Computed values

[r2SCAN-L] cubic NbFe4Pd (F-43m): density of electronic states g(E) within roughly 0.4 eV on either side of the Fermi level = 0.864 states/eV per atom, spin polarization ratio near the Fermi energy = -36.05 %, highest spin moment of any atom = 2.273 μ_B
[r2SCAN+SOC] monoclinic Zr2Ta2MoC5 (C2/m), N(C) (next to 6 Ta), 1-in-15 replacement: density of electronic states g(E) within roughly 0.4 eV on either side of the Fermi level = 0.234 states/eV per atom
[PBEsol] tetragonal CuSO4 (P-42c): density of electronic states g(E) within roughly 0.4 eV on either side of the Fermi level = 0.491 states/eV per atom, spin polarization ratio near the Fermi energy = -54.61 %, highest spin moment of any atom = 0.583 μ_B [observed: CuSO4 (CuSO4 type, Pnma): ordered moment = 0.8 μB (for Cu, neutron diffraction)]
[PBEsol] tetragonal LaRhGa (P4/nmm): density of electronic states g(E) within roughly 0.4 eV on either side of the Fermi level = 0.701 states/eV per atom